ZnMnO2 (Pna21) by r2SCAN+U → maximal altermagnetic spin-splitting energy 0.10 eV, average AM spin splitting 0.013 eV, energy of the lowest non-altermagnetic order relative to the lowest altermagnetic order 14.4 meV per magnetic atom
cubic Cs2NiPdCl6 (Fm-3m) by r2SCAN+U+rVV10 → average volume per atom 24.5 Å^3/atom
NaCaSb (P63/mmc) by r2SCAN+rVV10 → E_f -0.94 eV/atom
Cs2CoO3 (C2/m) by hybrid DFT (HSE06) → E_g^HSE06 2.96 eV
RbInCrSe3 (C2/m) by r2SCAN+rVV10 → average volume per atom 32.2 Å^3/atom
orthorhombic CaRh2B2 (Fddd) by DFT (r2SCAN) → mass density 6.19 g/cm^3, E_compound − E_competing phases -39 meV per atom, cohesive energy per atom 5.77 eV/atom, total DOS at the Fermi energy 0.16 per eV per atom
K4Te2(CO3) (Pmmn) by hybrid DFT (HSE06) → computed direct band gap 1.92 eV
Tl2Se (Cmc21) by r2SCAN+rVV10 → net spin moment 0.00 μ_B/atom
Rb3SbBrCl5 (P1), no spin by r2SCAN+rVV10 → mass density 3.06 g/cm^3, cohesive energy per atom 3.08 eV/atom
monoclinic NaTm2AgTe4 (C2/m), element: Ag by r2SCAN, harmonic → min ω_opt(Γ) (r2SCAN, < 0 if imaginary) 20 1/cm, highest Γ-point phonon frequency without LO-TO splitting (r2SCAN) 161 1/cm, lowest r2SCAN vibrational frequency among modes that double the unit cell (negative for an imaginary mode) 9 1/cm, r2SCAN most negative phonon frequency (0 if no imaginary modes) 0 1/cm, phonon cutoff frequency from r2SCAN 174 1/cm, r²SCAN mean phonon frequency 91 1/cm
Ca2SeI2 (P-3m1) by r2SCAN+rVV10 → computed energy gap 3.12 eV
trigonal MgSO4 (P3121) by DFT-PBE → E_f -1.91 eV/atom [observed: MgSO4 (orthorhombic): formation enthalpy -1284.9 kJ/mol (298 K)]
orthorhombic Pb2MgF6 (Fmm2) by DFT (r2SCAN) → mass density 7.47 g/cm^3, E_compound − E_competing phases 5 meV per atom, cohesive energy per atom 4.39 eV/atom
Li2CaGe (Fm-3m) by hybrid DFT (HSE06) → computed direct band gap 0.41 eV
Y4BiO4Br (Imma) by DFT (r2SCAN) → E_f -3.14 eV/atom
hexagonal YbAcBe2Si2 (P63/mmc) by DFT (r2SCAN) → incompressibility 72 GPa